Computed values

crystal & symmetry & case & method & remark & result \\
\hline
tetragonal V$_{5}$SiC$_{2}$ & I4/mcm & P$_{\mathrm{i}}$ & DFT (r2SCAN) & with one Si atom pushed out of its site, with the framework broken & E$_{bind}$ (single P interstitial) -2.49 eV \\
tetragonal Hf$_{2}$TiN$_{3}$ & I4/mmm & P$_{\mathrm{i}}$ & DFT (r2SCAN) & - & E$_{bind}$ (single P interstitial) -5.22 eV; change in cell volume induced by one extra phosphorus atom 19.3 Å3; change in the cell's net magnetic moment due to a single phosphorus interstitial 0.00 μB \\
orthorhombic MoPt$_{3}$Si$_{4}$ & Pnma & P$_{\mathrm{i}}$ & DFT (r2SCAN) & with the framework broken & E$_{bind}$ (single P interstitial) -3.92 eV \\
rhombohedral ScHf$_{4}$N$_{5}$ & R$\bar{3}$m & P$_{\mathrm{i}}$ & DFT (r2SCAN) & with one N atom pushed out of its site & E$_{bind}$ (single P interstitial) -5.69 eV; change in cell volume induced by one extra phosphorus atom 21.4 Å3 \\
Mg4CdTe5 & P3m1 & interstitial P & r2SCAN+rVV10 & - & E$_{bind}$ (single P interstitial) -2.44 eV; change in cell volume induced by one extra phosphorus atom 16.9 Å3; change in the cell's net magnetic moment due to a single phosphorus interstitial 1 μB \\
tetragonal MgRu$_{2}$O$_{6}$ & P4$_{2}$/mnm & P$_{\mathrm{i}}$ & DFT (r2SCAN) & may include the filling of a band & E$_{bind}$ (single P interstitial) 3.46 eV \\
orthorhombic TiIrO$_{4}$ & Cmmm & P$_{\mathrm{i}}$ & DFT (r2SCAN) & with the framework broken & E$_{bind}$ (single P interstitial) 1.54 eV \\
monoclinic Hf$_{4}$Co$_{2}$Cd$_{5}$ & P2/m & P$_{\mathrm{i}}$ & DFT (r2SCAN) & with one Cd atom pushed out of its site, with the framework broken & E$_{bind}$ (single P interstitial) 0.70 eV \\